DFT results

| compound | space group | case | functional | remark | result |
|---|---|---|---|---|---|
| α-quartz silica | - | S_O–Sn_Si, charge +1, spin 1/2, about C1 symmetry, nucleus: O with 2 Si at 1.61 to 1.62 Å, 2.99 Å from the atom with the most spin | HSE06 | - | net p spin on the atom (in its PAW sphere) 0.012 electrons |
| 4H-silicon carbide | - | Cl_C–Ga_Si, 4H polytype, charge +1, spin 1/2, on the hexagonal site of C and the hexagonal site of Si, about Cs symmetry, nucleus: Cl with 3 Si at 2.22 to 2.47 Å and 1 Ga at 2.36 Å, part of the defect, 2.47 Å from the atom with the most spin | HSE06 | the isotropic part lacks core polarization; in a test radical the isotropic part was over 25% off the all-electron value | principal ³⁵Cl hyperfine value (smallest in size) 63.1 MHz; principal ³⁵Cl hyperfine value (middle in size) 63.5 MHz; principal ³⁵Cl hyperfine value (largest in size) 68.8 MHz |
| [Zn(C6H6NO6)(H2O)2]⁻ in aqueous solution | - | distorted octahedral, singlet, ligand bound by 1 amine N and 3 carboxyl O; ligand, in any protonation state: nitrilotriacetate | B3LYP-D4/C-PCM with no outer waters | - | highest harmonic wavenumber 3836 cm-1 |
| La2Si2O7 (amorphous) | - | reaction Si-O + H2S → Si-SH + H-O of one molecule with one Si-O bond, for one 1.65 Å Si–O bond chosen for a low-energy transition state, attacked Si bonded to 4 O, leaving O bonded to 1 Si and 2 La at 96° and 108° to that bond | r²SCAN+rVV10 | a learned potential made the glass; other bonds change too; the molecule falls apart with no barrier; the attacked bond doesn't fully break | zero-point correction to the reaction energy (from the free gas and the empty glass) 0.15 eV |
| TiAl3 (titanium trialuminide) | I4/mmm, tetragonal | substitutional vanadium on the Ti site | r²SCAN | - | Bader charge of V 0.20 e; magnetic moment of V 0 μB; relaxation volume -5.0 Å³; shortest V-Al distance 2.67 Å |
| SiHCl3 on Cl-terminated Si(111), all top-layer Si dangling bonds capped by Cl | - | molecular adsorption, coverage 0.87 nm⁻² | r²SCAN+rVV10 | - | shortest nonbonded distance from adsorbate Cl to surface Cl 3.69 Å; largest change in Si-Cl bond length on adsorption 0.001 Å; largest change in Si-H bond length on adsorption 0.000 Å |
| monoclinic hafnium oxide | - | Sr_Hf–Li_i, spin state with total moment 0 μB for defect charge +1 and 1 μB for defect charge 0 | HISS | one charge is never the lowest (negative U); such values missed their lab check | vertical emission energy if radiative (electron capture at charge +1) 0.11 eV |
| OH-terminated α-Al2O3(0001) with 15.3 bridging OH nm⁻² | - | band of the Al-O stretch of O bonded to two Al and Ru (mixed with the Ru-O stretch of O bonded to two Al and Ru; one mode per cell) at the reacting site after the step O-H* + RuCp2 → O-Ru(C5H5)* + CpH, in-plane cell area of 1.4 nm² | PBEsol | not checked against measurements; the product may have lower forms | infrared intensity (per cell, field normal to the surface) 48 km/mol |
| a-In–Ga–Zn–O with cation ratio In:Ga:Zn = 5:1:6 | - | Zn atom (bonded to 4 O at 1.92 to 1.99 Å), quenched sample no. 5, free of defects | r²SCAN with semicore states | such values missed their lab check; a learned potential made the glass | quadrupole coupling C_Q of ⁶⁷Zn 21.4 MHz |
| β-Si3N4 | P63/m | Si on N's site next to Ti on Si's site, charge 0, spin 1/2, on the N site with 3 Si at a mean 1.73 Å, about Cs symmetry, nucleus: Ti with 4 N at 2.15 to 2.52 Å and 1 Si at 2.32 Å, part of the defect and with the most spin | DD-PBE0 on HSE06 geometries | - | net spin on the atom (in its Voronoi cell) 0.869 electrons |
| a single Co adatom on Ta(110) with Cr in a quarter of its top layer | - | - | PBEsol | functionals disagree on its spin; the added element's arrangement is assumed | energy change on exchange with a surface atom 0.043 eV |
| polar o-phase (Pca21) Hf0.5Zr0.5O2 (001) film with 6 layers of metal ions and vacuum on both sides | - | polar axis c, Hf and Zr in alternate planes, 1×2 cell, with 2 × (OH⁻ added on the positive face and H⁺ added on the negative face), doped with 1 La for Hf and 1 F for O per 53 Å² cell, dopants in the middle layers | PBEsol on r²SCAN+rVV10 geometries | not checked against measurements; includes a lasting rearrangement of the host; includes a rearrangement of a face; sensitive to the arrangement of H; its sign can depend on which middle layer the dopants took | change on doping in the vacuum-level step (polarization's positive face minus polarization's negative face) 0.33 eV |